Rb5NaC2O6F2 (Pm) by r²SCAN -> mean distance between the sodium site and the 8 closest atoms 2.796 Å
ZrInNaSe₃ (P2₁/m) by r²SCAN -> mean distance between the sodium site and the 8 closest atoms 3.275 Å